{"formula": "tetragonal Ag₂CuSbS₄", "sg": "I4̄2m, #121", "case": "I(S), substituted fraction x = 1/16", "xc": "r2SCAN", "lattice constant a [Å]": 5.466, "lattice constant c [Å]": 12.25, "mean distance from the doped site to its 4 nearest neighbours [Å]": 2.915, "change in volume per atom [%]": 2.188}